DFT results

ScAlN2 (P3m1) | r2SCAN | lowest zone-center optical phonon frequency (negative if imaginary) 115.4 1/cm | direction-averaged optical dielectric constant 5.332 | orientationally averaged refractive index in the long-wavelength limit 2.309 | extraordinary minus ordinary refractive index -0.016
MoN2Zr (P-6m2, No. 187), under biaxial strain of +0.5% in the (0001) plane | PBEsol | lowest zone-center optical phonon frequency (negative if imaginary) 146.4 1/cm
YGaO3 (R32), on the lattice of YAlO3 | r2SCAN | lowest zone-center optical phonon frequency (negative if imaginary) 134.2 1/cm
ZnGeN2 (R3m), on the lattice of ZnSiN2 | PBE+D3(BJ) | lowest zone-center optical phonon frequency (negative if imaginary) 100.5 1/cm
hexaiododisilane (C2/m, No. 12) | SevenNet-l3i5+D3(BJ) (machine-learned potential) | lowest zone-center optical phonon frequency (negative if imaginary) 20.36 1/cm
O8Si3Sn (C2, No. 5) | rigid-ion Morse (force field) | lowest zone-center optical phonon frequency (negative if imaginary) 87.40 1/cm
CaCdZn10 (P6/mmm, No. 191) | MACE-MPA-0 (machine-learned potential) | lowest zone-center optical phonon frequency (negative if imaginary) -34.62 1/cm
As2Na2Ni (Cmcm, No. 63) | PET-OMat-S (machine-learned potential) | lowest zone-center optical phonon frequency (negative if imaginary) 57.91 1/cm
C4HfTa3 (Pm-3m, No. 221) | PET-OMAD-S (machine-learned potential) | lowest zone-center optical phonon frequency (negative if imaginary) 119.3 1/cm
scandium tantalate (C2/c, No. 15) | PBEsol | lowest zone-center optical phonon frequency (negative if imaginary) 105.3 1/cm
CGe2Si2Zr (Imm2, No. 44) | LDA | lowest zone-center optical phonon frequency (negative if imaginary) 89.09 1/cm
AlPt2 (I4/mmm, No. 139) | MACE-MPA-0 (machine-learned potential) | lowest zone-center optical phonon frequency (negative if imaginary) 53.83 1/cm
MgIn3 (Pm-3m) | MACE-MPA-0 (machine-learned potential) | lowest zone-center optical phonon frequency (negative if imaginary) 62.93 1/cm
hcp rhenium (P63/mmc, No. 194), uniaxially strained by +1.6% along [1-100] | r2SCAN | lowest zone-center optical phonon frequency (negative if imaginary) 38.37 1/cm
zinc tin antimonide (I-42d, No. 122), at 2 gigapascals | optB88-vdW | lowest zone-center optical phonon frequency (negative if imaginary) 29.67 1/cm
KNbO6SrZr (F-43m, No. 216) | optB88-vdW | lowest zone-center optical phonon frequency (negative if imaginary) -99.87 1/cm
GeP8Si3Sn2 (Pm, No. 6) | PET-MAD-S 1.6 (machine-learned potential) | lowest zone-center optical phonon frequency (negative if imaginary) -111.8 1/cm
F6KNaV (F-43m, No. 216) | MACE-MPA-0 (machine-learned potential) | lowest zone-center optical phonon frequency (negative if imaginary) 17.32 1/cm
Al2Mg (P-3m1, No. 164), fixed CdAl2 cell | PBEsol | lowest zone-center optical phonon frequency (negative if imaginary) 116.8 1/cm
gallium arsenide, uniaxially strained by +0.8% along [110] | LDA | lowest zone-center optical phonon frequency (negative if imaginary) 269.6 1/cm
cubic zinc sulfide, strained +1.5% in shear between [001] and [110] | PET-MAD-S 1.6 (machine-learned potential) | lowest zone-center optical phonon frequency (negative if imaginary) 275.4 1/cm
α-magnesium bismuthide (P-3m1, No. 164) | PET-MAD-S 1.6 (machine-learned potential) | lowest zone-center optical phonon frequency (negative if imaginary) 57.87 1/cm
tungsten dinitride (Fd-3m, No. 227) | PBE | lowest zone-center optical phonon frequency (negative if imaginary) 78.26 1/cm | extraordinary minus ordinary refractive index 0.000
AlB3N4 (R3m, No. 160), at 4.5 gigapascals | PBE | lowest zone-center optical phonon frequency (negative if imaginary) 199.9 1/cm | direction-averaged optical dielectric constant 4.811